DFT results

When CdI2-type PdTe<sub>2</sub> (-2% (0001) biaxial strain) is calculated with DFT-PBE (remark: doubtful), the energy relative to the unstrained cell is 7.427 meV/atom.

When HfSnGe2O8 (I-4) (-1.6% uniaxial strain along [001]) is calculated with SevenNet-l3i5 (machine-learned potential), the energy relative to the unstrained cell is 1.605 meV/atom and the uniaxial stress, positive in tension is -3.051 GPa.

We ran DFT-r2SCAN on ScGaGeSiO<sub>7</sub> (#1) (-1% (001) biaxial strain) and found that its energy relative to the unstrained cell is 1.725 meV/atom and its mean in-plane stress, positive in tension is -2.538 GPa.

When Ga<sub>3</sub>AlN<sub>4</sub> (#38) (ε = +2% along [010], all other strain components zero) is calculated with GFN1-xTB (tight binding), the energy relative to the unstrained cell is 2.781 meV/atom and the uniaxial stress, positive in tension is 3.377 GPa.

When Na<sub>3</sub>Ag<sub>2</sub>Cl<sub>5</sub> (#12) (uniaxial [001] strain of +1.5%) is calculated with PET-OMat-S (machine-learned potential), the energy relative to the unstrained cell is 0.471 meV/atom and the uniaxial stress, positive in tension is 0.452 GPa.

When MnCr2O4 (F-43m) (-1% biaxial strain in the (001) plane) is calculated with rigid-ion Morse (force field), the energy relative to the unstrained cell is 1.211 meV/atom and the mean in-plane stress, positive in tension is -1.785 GPa.

When GeSi5N8 (Pm) (+0.8% biaxial strain in the (001) plane) is calculated with DFT-PBEsol, the energy relative to the unstrained cell is 1.900 meV/atom and the mean in-plane stress, positive in tension is 3.504 GPa.

When Co<sub>4</sub>HfZrSi<sub>4</sub> (#65) (-1.5% (001) biaxial strain) is calculated with PET-OMat-S (machine-learned potential), the energy relative to the unstrained cell is 7.343 meV/atom and the mean in-plane stress, positive in tension is -5.956 GPa.

We ran SevenNet-0 (machine-learned potential) on MnFeCo<sub>3</sub>Ni<sub>3</sub> (#115) (+2% biaxial strain parallel to (001), zero out-of-plane strain) and found that its energy relative to the unstrained cell is 8.027 meV/atom and its mean in-plane stress, positive in tension is 5.689 GPa.

When MgZnO<sub>2</sub> (#160) (-1% (10-10) biaxial strain) is calculated with rigid-ion Morse (force field), the energy relative to the unstrained cell is 1.196 meV/atom and the mean in-plane stress, positive in tension is -1.615 GPa.

We ran LDA+U+SOC on Ba<sub>2</sub>ZrTiO<sub>6</sub> (#225) (+0.8% (110) biaxial strain) and found that its energy relative to the unstrained cell is 1.924 meV/atom and its mean in-plane stress, positive in tension is 2.850 GPa.

When a freestanding sheet of MoS<sub>2</sub> (+2% in-plane biaxial strain) is calculated with LAK, the energy relative to the unstrained cell is 11.81 meV/atom and the mean in-plane stress, positive in tension is 3.026 N/m.

We ran PET-OMat-S+D3(BJ) (machine-learned potential) on SrPbHf<sub>2</sub>O<sub>6</sub> (#38) (uniaxial [010] strain of -0.8%) and found that its energy relative to the unstrained cell is 0.695 meV/atom and its uniaxial stress, positive in tension is -1.985 GPa.

When Fe<sub>4</sub>Co<sub>3</sub>Ni (#123) (+3.38% [100]/[001] shear strain) is calculated with MEAM (force field), the energy relative to the unstrained cell is 6.009 meV/atom and the shear stress is 4.897 GPa.

We ran DFT (LDA) on TlO<sub>4</sub>Cl (#216) (+2.25% biaxial strain parallel to (110), zero out-of-plane strain) and found that its energy relative to the unstrained cell is 3.016 meV/atom and its mean in-plane stress, positive in tension is 1.184 GPa.

We ran DFT-PBEsol on Cd2AsCl (R3m) (-1.2% biaxial strain in the (0001) plane) and found that its energy relative to the unstrained cell is 2.863 meV/atom and its mean in-plane stress, positive in tension is -1.205 GPa.

We ran AM05 on tetragonal GeO<sub>2</sub> (-0.5% (001) biaxial strain) and found that its energy relative to the unstrained cell is 0.505 meV/atom and its mean in-plane stress, positive in tension is -1.648 GPa.

When CrGaF<sub>5</sub> (#71) (+4.5% (010) biaxial strain) is calculated with SevenNet-0 (machine-learned potential), the energy relative to the unstrained cell is 37.35 meV/atom and the mean in-plane stress, positive in tension is 9.143 GPa.

We ran PET-OMat-S (machine-learned potential) on B1 LaN (+1.5% [110]/[001] shear strain) and found that its energy relative to the unstrained cell is 0.899 meV/atom and its shear stress is 1.015 GPa.

We ran optB86b-vdW on AgCuTa2O6 (R32) (-1% uniaxial strain along [0001]) (remark: doubtful: it includes the strain energy of another functional's geometry) and found that its energy relative to the unstrained cell is 0.689 meV/atom.

We ran rigid-ion Morse (force field) on BaSrTi<sub>2</sub>O<sub>6</sub> (#225) (+1% (111) biaxial strain) and found that its energy relative to the unstrained cell is 2.862 meV/atom and its mean in-plane stress, positive in tension is 3.616 GPa.

When WMo<sub>3</sub> (#10) (uniaxial [001] strain of -1.2%) is calculated with SevenNet-l3i5 (machine-learned potential), the energy relative to the unstrained cell is 1.159 meV/atom and the uniaxial stress, positive in tension is -1.907 GPa.

We ran r2SCAN+rVV10 on In5P3Sb2 (Cm) (+3.6% biaxial strain in the (001) plane) and found that its energy relative to the unstrained cell is 20.54 meV/atom and its mean in-plane stress, positive in tension is 3.085 GPa.

When LiBaAs (P-6m2) (-2.4% biaxial strain in the (0001) plane) is calculated with DFT-r2SCAN, the energy relative to the unstrained cell is 10.82 meV/atom and the mean in-plane stress, positive in tension is -2.521 GPa.